DFT results

1. Al4Te2SeS, As substituting for S in a sheet, 1 in 4: DFT-HSE06 (remark: doubtful) CBM depth below vacuum 4.8 eV
2. rhombohedral ordered InSe0.5S0.5 [R3m, #160], 2D form, 4 layers: PBE+D3(BJ) average nearest-neighbor distance 2.593 Å, z_max − z_min of the atomic positions 29.82 Å, average spacing between neighboring layers 8.182 Å
3. orthorhombic ordered Hf0.8Zr0.2N [Immm, #71]: DFT-r2SCAN length of lattice vector a 3.199 Å, unit-cell edge length b 4.527 Å, unit-cell parameter c 16.02 Å, mass density 12.53 g/cm3, average nearest-neighbor distance 2.244 Å, shortest nearest-neighbor distance 2.221 Å
4. RuNi [R-3m], under -0.8% of biaxial strain in the (0001) plane ({111} on the underlying cubic axes): DFT-r2SCAN N(E) within ~0.4 eV of EF 1.261 states/eV per atom